{"compound": "CH3CH2I(ads) → C2H5(ads) + I(ads) on Ru(0001) at a CO precoverage of 9.8 nm⁻²", "system": "1.02 nm² cell", "method": "harmonic transition-state theory on rev-vdW-DF2", "remark": "this method missed its lab check on clean surfaces' barriers; any barrier to entering the layer is left out", "log10 γ (reaction probability per gas-phase collision with the surface, no blocking by the layer, 300 °C)": 0.0}
{"compound": "conversion of surface-bound CH3OH to surface-bound CH3O and one H adatom on Rh(111) with acac preadsorbed at an areal density of 1.9 nm⁻²", "system": "1.57 nm² cell, acac: acetylacetonate", "method": "harmonic transition-state theory on r2SCAN+rVV10//rev-vdW-DF2", "remark": "the same calculation in rev-vdW-DF2 missed its lab check on clean surfaces' barriers; the barrier may be too high, as the path starts above the reactants' lowest state; any barrier to entering the layer is left out; the slab's lower magnetic state isn't used", "log10 γ (reaction probability per gas-phase collision with the surface, no blocking by the layer, 300 °C)": -2.2}